First-principles data

Calculations on a bilayer of H-MoSTe (S-Mo-Te from the bottom) on WSe2 in AbA AcA stacking (stacking order: bottom → top, anions: uppercase, in-plane lattices: strained to match) with r2SCAN+rVV10 (remark: not checked against measurements) yield a ΔE_tot w.r.t. AbA BaB stacking of 74.61 meV per unit cell, an interlayer separation measured between the facing planes of atoms of 3.733 Å and a potential step ΔV (upper minus lower vacuum) of 1450.2 mV.
Calculations on vacancy-assisted Ru migration in trigonal Ta2N [P-31m] (substitutional on the Ta site, paired with a Ta vacancy, chemical potentials limited by the elemental phases or spontaneous vacancy formation, competing compounds neglected) with RPBE on r2SCAN geometries (remark: the same calculation in r2SCAN missed its lab check; diffusion in real samples may be far faster) yield an activation energy for diffusion including vacancy formation in the tantalum-rich limit of 4.93 eV and an activation energy for diffusion including vacancy formation in the nitrogen-rich limit of 3.75 eV.
Calculations on substitutional Na on the La site in A-La2O3 (dopant-favourable growth limit, (Δμ_Na, Δμ_La) = (-1.8, -7.53) eV with respect to the elements) with r2SCAN with HSE06 band edges (remark: not checked against measurements) yield a formation energy in the 0 charge state with the Fermi level at the valence band maximum of 2.29 eV, a formation energy in the -2 charge state with the Fermi level at the valence band maximum of 4.80 eV and a formation energy with the Fermi level at midgap of -0.49 eV.
With r2SCAN + T-matrix and Boltzmann transport, we obtain for substitutional Mg on the Zr site in baddeleyite (ZrO2) (-2 charge state, excluding phonon scattering by free carriers, isotropic average) (remark: this method missed its lab check on dopants that give free carriers; the defect's scattering is probably a little low; the host's anharmonic force constants fit less well than usual) a defect concentration giving Δκ_L/κ_L,0 = −10% at 300 K of 6.4e+19 per cm³ and a defect concentration giving Δκ_L/κ_L,0 = −50% at 300 K of 9.7e+20 per cm³.
With r2SCAN on r2SCAN+rVV10 geometries, we obtain for one Kr atom in amorphous Si2N2O (at one cell's lowest site, centred 2.4 Å from the nearest atom of the undisturbed glass, closest contact Kr to O 2.65 Å) (remark: not checked against measurements; a learned potential made the glass) an incorporation energy E_inc (free-gas reference, negative means bound) of 1.76 eV.
Calculations on antipolar Pbca ZrO2 co-doped with 12.5% La and 6.25% Si on the cation sublattice and charge-compensated by 3.12% vacancies on the O sublattice (zero external stress, random alloy modelled by one Zr26La4Si2O62 SQS) with r2SCAN+rVV10 (remark: not checked against measurements) yield a shortest pseudocubic lattice parameter of 5.094 Å, a middle pseudocubic lattice parameter of 5.161 Å and a longest pseudocubic lattice constant of 5.310 Å.
Calculations on an O vacancy (charge +1; the missing O was bonded to 2 In and 1 Ga; nearest metals Ga at 1.9 Å, In at 2.1 Å, In at 2.4 Å, Ga at 3.0 Å and Ga at 3.4 Å) in amorphous In-Ga oxide (In:Ga = 1:2) with HSE06 (remark: not checked against measurements; a learned potential made the glass) yield an energy relative to the average of the two neighboring charge states (positive if this form is never stable) of 0.44 eV.
Calculations on the etch step *In + *OH + HCl(g) → *In-Cl + H2O(g) (HCl turning OH into H2O, with its Cl going to In; once the site has reacted with 1 HCl) on pristine amorphous InGaZnO4 surface (surface area of 1.16 nm² per cell) with r2SCAN+rVV10 (remark: not checked against measurements; one patch of a glass that a learned potential made; the reference surface relaxed to a lower form) yield an initial-state adsorption energy E_ads (negative values indicate binding) of -0.69 eV.
With LAK, we obtain for orthorhombic Re3B [Cmcm] (remark: not checked against measurements; the lattice has imaginary phonons at 295 K in one or more functionals) a spin-summed Fermi surface area of 32.5 Å⁻², a ⟨v_F⟩ of 5.30 ×10⁵ m/s and a density of states at the Fermi level of 0.544 states/(eV atom).
Calculations on an Al-atom interstitial in amorphous SiCN:H film material with hydrogen concentration of 39 at.% (defect charge +1, ensemble average over cells) with r2SCAN (remark: the glass is a bond-switching model) yield an atoms-in-molecules charge of Al in the pre-migration state of 2.44 e, an initial-state total magnetic moment for migration of 0 μB, a d_min(Al–X), X = any atom, migration initial state of 1.63 Å and an elastic strain energy of the glass network at the start of migration of 5.88 eV.
Calculations on single W atom on free-standing monolayer 1H-MoS2 with a single Mo vacancy (adsorption site, 80-atom periodic sheet) with r2SCAN+rVV10 yield an E_HOMO vs. vacuum level on the side with the atom of -6.16 eV and an ε_LUMO relative to E_vac on the atom's side of -4.39 eV.
Calculations on a Ga atom (neighbours O at 1.80, 1.82 and 1.87 Å; H at 1.69 Å; nearest metal Zn at 3.08 Å; 1.69 Å from the defect) at an O vacancy holding two H (charge +2; as one H on metal and a hydroxyl; the missing O was bonded to 2 Ga and 1 Zn; nearest metals Ga at 1.8 Å, Ga at 1.9 Å, Zn at 2.3 Å, Zn at 2.7 Å and Zn at 3.6 Å) in amorphous Ga-Zn-O with Ga:Zn = 1:2 with r2SCAN (remark: not checked against measurements; a learned potential made the glass; without the cell's charged background, about 0.2 eV higher per unit of positive charge; with the core hole its sign may differ) yield an initial-state Ga 1s core-level binding energy shift relative to the Ga average in the defect-free film of 1.15 eV and a defect-induced initial-state shift in the Ga 1s binding energy of the same atom of 1.39 eV.